- single Rh atom adsorbed on Os(0001): r2SCAN+rVV10 distance to the nearest Os atom (at the easiest hop's saddle) 2.43 Å, height above the clean surface's outermost atom (at the easiest hop's saddle) 1.97 Å, Bader charge (at the easiest hop's saddle) -0.09 e, magnitude of its Hirshfeld spin moment (at the easiest hop's saddle) 0.63 μB